| formula | space group | case | method | remark | formation energy from the elements [eV/atom] |
|---|---|---|---|---|---|
| Pt$_{3}$Se$_{4}$Te$_{2}$ | P3m1, #156 | 2D sheet, 1-layer slab | SevenNet-l3i5 (machine-learned potential) | doubtful: it includes the strain energy of another functional's geometry | -0.37 |
| MnSiSb2 | P3m1 | - | vdW-DF2 | doubtful: it includes the strain energy of another functional's geometry | 0.47 |
| W5Mo | Cmmm | - | r²SCAN+SOC | doubtful: it includes the strain energy of another functional's geometry | 0.01 |
| WMo$_{2}$S$_{2}$Se$_{4}$ | Cm, #8 | 2D sheet, 1-layer slab | PET-OMAD-S+D3(BJ) (machine-learned potential) | - | -0.63 |
| Hf$_{2}$Sn$_{2}$S$_{5}$Se$_{3}$ | Pm, #6 | - | DFT (LDA) | doubtful: it includes the strain energy of another functional's geometry | -0.94 |
| Nb$_{2}$ZrTiO$_{8}$ | I4/mmm, #139 | - | DFT-PBEsol | - | -2.83 |
| orthorhombic Na4SeSO8 | #22 | - | DFT (LDA) | - | -1.86 |
| TaWS4 | Cm | sheet, 1 layer | PBE+D3(BJ) | - | -0.94 |
| In$_{5}$AlAsNSb$_{4}$ | Pm, #6 | - | PET-OMAD-S (machine-learned potential) | - | 0.01 |
| zinc zirconate | C2/m, #12 | - | DFT-PBEsol | - | -2.65 |
| TiMo$_{3}$N$_{4}$ | P6$_{3}$/mmc, #194 | - | DFT-PBEsol | - | -0.92 |
| Y$_{2}$Sc$_{2}$InGa$_{2}$N$_{7}$ | Imm2, #44 | - | DFT-PBE | doubtful: it includes the strain energy of another functional's geometry | -0.91 |